| Crystal | Symmetry | Theory | Result |
|---|---|---|---|
| Y$_{2}$WIr$_{3}$ | R-3m | DFT (r2SCAN) | magnetic moment 0.00 μB per atom |
| Rb$_{2}$NaNbF$_{6}$ | I4/mmm | DFT (r2SCAN) | cell volume per atom 16.2 Å^3/atom |